Calculated properties

| crystal | symmetry | case | functional | remark | surface energy per unit area [J/m2] |
|---|---|---|---|---|---|
| Cu2O(111) surface | Pn-3m | 7.3 Å slab | GGA-PBEsol | - | 0.93 |
| orthorhombic Mo2NiB2(010) surface | - | 9.0 Å slab | GGA-PBE | doubtful: it includes the strain energy of another functional's geometry | 2.97 |